First-principles data

trigonal Co2Ni7 [P-31m] / PBEsol+DMFT / largest lasting moment of a d shell in the paramagnet: 1.073 μB / largest instantaneous moment of a d shell: 1.690 μB / mass enhancement of the quasiparticles: 2.354
tetragonal Ni8Zn [I4/mmm], -2% uniaxial strain along [110] / PBEsol+DMFT / largest lasting moment of a d shell in the paramagnet: 0.270 μB / largest instantaneous moment of a d shell: 1.022 μB / mass enhancement of the quasiparticles: 2.124
BaLaFeTaO6 [Cm] / PBEsol+DMFT / largest lasting moment of a d shell in the paramagnet: 3.827 μB / largest instantaneous moment of a d shell: 3.854 μB
rhombohedral Ca3NiTiO6 [R-3c], on the lattice of Ca3NiMnO6 / PBEsol+DMFT / largest lasting moment of a d shell in the paramagnet: 1.878 μB / largest instantaneous moment of a d shell: 1.919 μB
monoclinic Pd4CuAg [C2/m] / PBEsol+DMFT / largest lasting moment of a d shell in the paramagnet: 0.081 μB / largest instantaneous moment of a d shell: 0.640 μB / mass enhancement of the quasiparticles: 1.113
orthorhombic Mn3FeHg2Al2 [Fmmm] / PBEsol+DMFT / largest lasting moment of a d shell in the paramagnet: 3.082 μB / largest instantaneous moment of a d shell: 3.320 μB
NiCo6Ge [P-6m2], +1.5% biaxial strain in the (0001) plane, other dimensions held / PBEsol+DMFT / largest lasting moment of a d shell in the paramagnet: 0.736 μB / largest instantaneous moment of a d shell: 1.583 μB / mass enhancement of the quasiparticles: 2.181
orthorhombic LaNiO3 [Imma], -3% biaxial strain in the (001) plane / PBEsol+DMFT / largest lasting moment of a d shell in the paramagnet: 0.520 μB / largest instantaneous moment of a d shell: 1.333 μB / mass enhancement of the quasiparticles: 2.535
InPd4BiSb2 [Cc] / PBEsol+DMFT / largest lasting moment of a d shell in the paramagnet: 0.022 μB / largest instantaneous moment of a d shell: 0.717 μB / mass enhancement of the quasiparticles: 1.014
tetragonal NbOF2 [P4/mmm] / PBEsol+DMFT / largest lasting moment of a d shell in the paramagnet: 0.871 μB / largest instantaneous moment of a d shell: 1.461 μB / mass enhancement of the quasiparticles: 5.181
tetragonal BaCr2O4 [I41/amd], on the lattice of BaMo2O4 / PBEsol+DMFT / largest lasting moment of a d shell in the paramagnet: 3.005 μB / largest instantaneous moment of a d shell: 3.132 μB
tetragonal FeRh3Al2 [P4/mmm], -2.4% biaxial strain in the (001) plane, other dimensions held / PBEsol+DMFT / largest lasting moment of a d shell in the paramagnet: 2.855 μB / largest instantaneous moment of a d shell: 3.005 μB